Computed values

At the r²SCAN level, cleavage through a sheet of Ni on Ti sites in the (100) plane of TiN (Fm-3m) (2.79 Ni per nm² or 1 per 4 primitive cells of the plane, neutral cell, cut between atomic planes 2.12 Å apart, with Ti and N outermost on both sides) shows a normal traction T_n at rigid opening δ = 2.2 Å of 2.74 GPa.